ZnSc2VO6 (space group P1, #1) was studied in r2SCAN+U shifted to the HSE06 gap, where its refractive index (589 nm, 21° from c) equals 2.12, its real part of the refractive index at 589 nm with the electric field 20° off the b axis equals 2.15 and its refractive index at 589 nm in a direction 16° from the a axis equals 2.25.